Calculated properties

We ran RPBE ΔSCF on r²SCAN+rVV10 geometries on a surface Ta atom (bonded to 5 N, and to C of the adsorbate; 0.7 Å below the adsorbate-free surface's top heavy atom) beside reacted hexafluorobutadiene (split into C4F2 (on N and Ta) and 4 × F (on Ta)) on distorted cubic TaN(100) without adsorbates (at a coverage of 0.65/nm²) (remark: its lab check passed, but had no case like this; the thin slab distorts; the surface is metastable, as it has a lower form; the slab is probably too thin, so it may be 0.4 eV off; its calibration, in a metal, may not carry over; other products may be lower) and found that its Ta 4f7/2 BE (vs. EF, one-point calibration to experiment) is 23.22 eV.